Computed values

vdW-DF run on orthorhombic TiNiSi₄ (space group #22) (remark: doubtful: it includes the strain energy of another functional's geometry) finished: formation energy = 0.03 eV per atom
LDA run on rhombohedral Sn₂S₃ (space group #166) (remark: doubtful: it includes the strain energy of another functional's geometry) finished: formation energy = -0.50 eV per atom; vs lab value: Sn2S3 (Pnma): formation enthalpy -0.54639 eV/atom (298 K)
PBEsol run on Pt3BiSb2 (space group Cmcm) finished: formation energy = -0.37 eV per atom
PBEsol run on rhombohedral In₂Al₅P₃Bi₄ (space group #160) finished: formation energy = -0.02 eV per atom
r2SCAN-L run on orthorhombic Zn₂SnSSe₂ (space group #44) (remark: doubtful: it includes the strain energy of another functional's geometry) finished: formation energy = -0.45 eV per atom
HSE06 run on rhombohedral HgCd₆S₇ (space group #160) finished: formation energy = -0.67 eV per atom
WC run on rhombohedral LuZn₂SbO₆ (space group #146) (remark: doubtful: it includes the strain energy of another functional's geometry) finished: formation energy = -2.01 eV per atom
PBEsol run on rhombohedral CdMg₂S₂Se (space group #160) finished: formation energy = -1.10 eV per atom
HSE06 run on trigonal SrAg₂SeTe (space group #156) finished: formation energy = -0.96 eV per atom
PBEsol run on tetragonal Y₃IrZn₂ (space group #123) finished: formation energy = -0.52 eV per atom
PET-OMat-S (machine-learned potential) run on monoclinic Ti₂WRu₄Co (space group #12) finished: formation energy = -0.12 eV per atom
PBEsol run on Ca2N2Br (space group C2/c) finished: formation energy = -1.26 eV per atom
LDA run on tetragonal CaAg₆Si₂ (space group #123) finished: formation energy = -0.19 eV per atom
PET-OMat-S (machine-learned potential) run on tetragonal Ti₃RuZn₂ (space group #139), I4/mmm atomic arrangement with 56% mixed pairs finished: formation energy = -0.34 eV per atom
WC run on rhombohedral RbSbTe₂ (space group #160) (remark: doubtful: it includes the strain energy of another functional's geometry) finished: formation energy = -0.49 eV per atom
PBEsol run on rhombohedral Nb₂Co₃Ag₂ (space group #160) finished: formation energy = 0.34 eV per atom
r2SCAN+rVV10 run on monoclinic Ga₂AlN₃ (space group #8), Cm atomic arrangement with 50% mixed pairs (remark: doubtful: it includes the strain energy of another functional's geometry) finished: formation energy = -1.07 eV per atom
PET-OMAD-S (machine-learned potential) run on rhombohedral MoCu (space group #166) finished: formation energy = 0.33 eV per atom
AM05 run on monoclinic Mo₂S₂SeTe (space group #11) (remark: doubtful: it includes the strain energy of another functional's geometry) finished: formation energy = -0.70 eV per atom
r²SCAN run on monoclinic Cd₅Hg₂STe₆ (space group #8) finished: formation energy = -0.47 eV per atom
r²SCAN run on monoclinic Pt₃Pd₄Sn (space group #12) finished: formation energy = -0.25 eV per atom
PBEsol+D3(BJ) run on hexagonal GaSe (space group #194) finished: formation energy = -0.30 eV per atom; vs lab value: GaSe (phase not stated): formation enthalpy -0.7514 eV/atom (single crystal, 298.15 K, combustion and synthesis calorimetry)
LDA run on C2H6Cd (space group P21/c) (remark: doubtful: it includes the strain energy of another functional's geometry) finished: formation energy = -0.10 eV per atom
vdW-DF2 run on LaZrNi2Ge2 (space group P-3m1) finished: formation energy = -0.66 eV per atom